Simulation summary

Within r²SCAN+rVV10, dicobalt hexacarbonyl tert-butylacetylene adsorbed on fluorinated bixbyite In2O3(111), with 3.4 bridging F per nm² (coverage 0.56 per nm², intact) is found to have a shortest bond from adsorbate O to surface In of 2.52 angstrom, a largest change in Co-C bond length on adsorption of -0.027 angstrom and a largest change in C-O bond length on adsorption of 0.015 angstrom.